{"compound": "cubic CaSiO3 perovskite", "space_group": "Pm-3m", "system": "Hf substituting for Ca, 1 in 8", "method": "r²SCAN", "remark": "doubtful: the cell's symmetry or starting geometry may have kept it from a lower structure", "substitution energy E_sub [eV]": 6.48}
{"compound": "NaAlSn2O6", "space_group": "R3", "method": "TASK", "effective mass of electrons [m₀]": 0.35}
{"compound": "Ba3ScHf2O9", "space_group": "P-3m1", "method": "BEEF-vdW", "mean density of states in a window of roughly ±0.4 eV centred on E_F [states/eV per atom]": 0.617}
{"compound": "GaAlNAs", "space_group": "Pmn21", "method": "r²SCAN", "ΔE_f [eV/atom]": -0.65}
{"compound": "Ti4C3Bi", "space_group": "P63/mmc", "system": "As incorporated on the Bi sublattice (As_Bi), As doping level: 12.5%", "method": "GGA-PBEsol", "mean density of states in a window of roughly ±0.4 eV centred on E_F [states/eV per atom]": 0.446}
{"compound": "ZrPdIn2", "space_group": "Cmcm", "method": "r²SCAN", "mean atomic volume [Å^3/atom]": 20.3}
{"compound": "TaW3Mo4", "space_group": "Immm", "system": "(010) surface, 4.5 Å film", "method": "GGA-PBEsol", "mean density of states in a window of roughly ±0.2 eV centred on E_F [states/eV per atom]": 0.976}
{"compound": "ordered GaP0.25As0.75", "space_group": "P-4m2", "system": "N incorporated on the P sublattice (N_P), 1-in-4 replacement", "method": "GGA-PBEsol", "computed highest occupied to lowest unoccupied eigenvalue gap [eV]": 0.129}
{"compound": "Fe2NiGa", "space_group": "I4/mmm", "system": "(100) surface, 3.5 Å film", "method": "LDA+SOC", "remark": "doubtful: it includes the strain energy of another functional's geometry", "surface energy γ [J m-2]": 2.47}
{"compound": "La2Ir3CoSi4", "space_group": "P-4m2", "system": "Ba incorporated on the La sublattice (Ba_La), 1-in-6 replacement", "method": "GGA-PBEsol", "remark": "doubtful: it relaxed to a cell whose proportions differ from the given one's by over 8%", "substitution energy E_sub [eV]": 1.77}
{"compound": "Y2I3", "space_group": "C2/m", "system": "Zr incorporated on the Y sublattice (Zr_Y) (9-fold site), 1-in-12 replacement", "method": "HSE06+D3(BJ)", "substitution energy E_sub [eV]": 1.39}
{"compound": "Sc4PdGa3", "space_group": "Pmm2", "system": "Ta incorporated on the Sc sublattice (Ta_Sc) (next to 7 Ga), 1-in-16 replacement", "method": "r²SCAN", "substitution energy E_sub [eV]": 1.41}
{"compound": "La2PtPd2", "space_group": "Immm", "system": "(001) surface, 4.0 Å film", "method": "HSE", "work function Φ [eV]": 2.42}
{"compound": "Mg2LaZn4", "space_group": "I4/mmm", "system": "(100) surface, 3.5 Å film", "method": "BEEF-vdW", "computed bandgap energy [eV]": 0.00}
{"compound": "Rb3KZn2Sn2", "space_group": "Pm", "method": "PET-OMat-S (machine-learned potential)", "mean atomic volume [Å^3/atom]": 39.9}
{"compound": "MoPt2Si3", "space_group": "Pmc21", "method": "optB86b-vdW", "remark": "doubtful: it includes the strain energy of another functional's geometry", "ΔE_f [eV/atom]": -0.61}
{"compound": "Ga2Al3As3Sb2", "space_group": "Imm2", "system": "(100) surface, 6.2 Å film", "method": "r²SCAN+SOC", "remark": "doubtful: it includes the strain energy of another functional's geometry", "surface energy γ [J m-2]": 0.74}
{"compound": "TaNbAgS4", "space_group": "P3m1", "system": "2D form, 2-layer slab", "method": "MS-PBEl", "remark": "doubtful", "work function Φ [eV]": 5.77}
{"compound": "Ta2Mo", "space_group": "I4/mmm", "system": "(110) facet, 4.5 Å thick layer", "method": "HSE", "remark": "doubtful: it includes the strain energy of another functional's geometry", "surface energy γ [J m-2]": 2.87}
{"compound": "Pt3Al", "space_group": "P4/mbm", "system": "Ta incorporated on the Pt sublattice (Ta_Pt) (site 3 of 3), 1-in-24 replacement", "method": "r²SCAN", "remark": "doubtful: a label or description may not fit the structure that was computed", "average of the 12 shortest interatomic distances from the doping site [Å]": 2.795}
{"compound": "Si4CGe3", "space_group": "Pmm2", "system": "neutral Ge vacancy (site 1 of 2), 32-atom cell", "method": "GGA-PBEsol", "computed highest occupied to lowest unoccupied eigenvalue gap [eV]": 0.000}
{"compound": "V2Al3", "space_group": "P4132", "system": "(001) facet, 11.6 Å thick layer", "method": "GGA-PBEsol", "mean density of states in a window of roughly ±0.2 eV centred on E_F [states/eV per atom]": 0.835}
{"compound": "TaMo2S6", "space_group": "Cm", "method": "r²SCAN+D3(BJ)", "mean S–neighbor distance (3 nearest neighbors) [Å]": 2.420}
{"compound": "La3Li3Bi4", "space_group": "I-43d", "method": "r²SCAN", "mean atomic volume [Å^3/atom]": 26.9}